Simulation summary

When tetragonal Ir-Rh-Ni compound Ir4Rh5Ni (space group #123) is calculated with MACE-MPA-0 (machine-learned potential), the volume is 14 Å³ per atom.